DFT results

| Formula | Space group | System | Functional | Result |
|---|---|---|---|---|
| ScTaSb2Cl2 | P2/m | 4 GPa | PBE+D3(BJ) | a-axis lattice constant 6.309 Å; b lattice parameter 3.087 Å; cell parameter along the c axis 6.552 Å; mass per unit volume 7.050 g/cm³; mean nearest-neighbour distance 2.610 Å; shortest Cl nearest-neighbour distance 2.497 Å |
| Ba5MoV4O15 | Cmmm | - | PBE+U | V/N 13 Å^3/atom |